rMS-RPBEl predicts that a Zn-on-Au substitution in CuAgAuPd in P4mm (1 out of 8) has a DOS near EF (about ±0.4 eV) of 0.347 states/eV per atom.

r2SCAN gives a Ta-on-Nb substitution (next to 2 Mo, 4 Nb and 2 W) in Mo4WNb2 in Fmm2 (doped with 12.5% tantalum) a DOS near EF (about ±0.4 eV) of 0.553 states/eV per atom.

r²SCAN+SOC predicts that Mo2NbTa4 in Cmmm has a DOS near EF (about ±0.4 eV) of 0.852 states/eV per atom and a Ta4Nb3–Ta4Mo3 mixing energy (P6/mmm endmembers as reference) of -5.619 meV atom⁻¹.

HSE06 gives a neutral Ge antisite on the Pd site in PdNbGe in P-62m (27-atom host supercell) a DOS near EF (about ±0.4 eV) of 0.456 states/eV per atom.

r²SCAN+SOC gives Sr3Pt in P312 a DOS near EF (about ±0.4 eV) of 0.608 states/eV per atom.

HSE06 gives Ni substituting for Pt in YPt2Pd in P4/mmm (1 in 16) a DOS near EF (about ±0.4 eV) of 0.438 states/eV per atom.

AM05 predicts that a neutral Co vacancy (15-fold site) in Co5Si3 in P63/mcm (32-atom cell) has a DOS near EF (about ±0.4 eV) of 0.959 states/eV per atom, an electron spin polarization in an energy window around EF of -32.29 %, a total spin moment ms of the cell of 8.335 Bohr magnetons and a largest local magnetic moment (spin contribution) of 0.719 Bohr magnetons.

r2SCAN gives Au9Mg2 in C2/m a DOS near EF (about ±0.4 eV) of 0.246 states/eV per atom.

r2SCAN predicts that a Ru-on-Ge substitution in Sc5Ge3 in P63/mcm (1 out of 12) has a DOS near EF (about ±0.4 eV) of 0.584 states/eV per atom.

MS-B86bl predicts that a Cu-on-Ni substitution (site 5 of 5) in Ni5Co2Fe3 in P3m1 (doped with 20% copper) has a DOS near EF (about ±0.4 eV) of 0.944 states/eV per atom, an electron spin polarization in an energy window around EF of -60.91 %, a total spin moment ms of the cell of 13.96 Bohr magnetons and a largest local magnetic moment (spin contribution) of 2.626 Bohr magnetons.

vdW-DF2 predicts that a neutral Ti antisite on the Co site in Al3Co2Ti3 in P-62m (24-atom host supercell) has a DOS near EF (about ±0.4 eV) of 0.817 states/eV per atom.

HSE06 gives a Re-on-Si substitution in Zr2Si in I4/mcm (doped with 12.5% rhenium) a DOS near EF (about ±0.4 eV) of 0.573 states/eV per atom.